{"formula": "CaCoOsO6", "sg": "P312", "xc": "hybrid DFT (HSE06)", "calculated minimum direct band gap [eV]": 1.50}
{"formula": "AcRhTeO6", "sg": "P312", "xc": "DFT (r2SCAN)", "electron density-of-states effective mass [m₀]": 3.2, "300 K effective density of conduction-band states N_C [per cm³]": 1.4e+20, "E_CB2 − E_CB1 [eV]": 0.38, "effective mass (holes) [m₀]": 7.2, "hole density-of-states effective mass [m₀]": 13, "effective density of states in the valence band at room temperature [per cm³]": 1.2e+21}
{"formula": "Sr2NiNbO6", "sg": "C2/m", "xc": "r²SCAN+U", "average Bader volume per Sr atom [Å3]": 15.6, "average Bader volume per Ni atom [Å3]": 7.5, "average Bader volume per Nb atom [Å3]": 8.6, "average Bader volume per O atom [Å3]": 12.3}
{"formula": "Sr2RhPt3Ge4", "sg": "P-4m2", "xc": "DFT (r2SCAN)", "spontaneous magnetization [T]": 0.017, "spin polarisation P(E_F) [%]": 12}
{"formula": "Cu2SnS2", "sg": "Pm", "xc": "DFT (r2SCAN)", "second-order elastic constant C11 [GPa]": 36.9, "second-order elastic constant C12 [GPa]": 32.4, "second-order elastic constant C13 [GPa]": 30.4, "second-order elastic constant C22 [GPa]": 105, "second-order elastic constant C23 [GPa]": 41.9, "second-order elastic constant C33 [GPa]": 61.3}
{"formula": "type-I clathrate Ba4Si23", "xc": "DFT (r2SCAN)", "remark": "metallic, and in good metals electrons carry most of the heat", "bulk modulus divided by modulus of rigidity": 1.87, "compressional wave velocity [km s⁻¹]": 6.24, "transverse sound velocity [km s⁻¹]": 3.49, "Debye-averaged speed of sound [km s⁻¹]": 3.88, "θ_Debye [K]": 422, "amorphous limit of the lattice thermal conductivity [W m-1 K-1]": 0.98, "observed": "Debye temperature 370 K (clathrate type-I, calorimetric, heat capacity)"}
{"formula": "Ni5ZnS", "sg": "P4/mmm", "xc": "DFT (r2SCAN)", "N(E_F) [per eV per atom]": 0.26}
{"formula": "Sc3Au5", "sg": "P-62m", "xc": "DFT (r2SCAN)", "orbital-resolved DOS at E_F for Sc 3d (eV⁻¹ per Sc atom)": 0.90, "orbital-resolved DOS at E_F for Au 5d (eV⁻¹ per Au atom)": 0.082}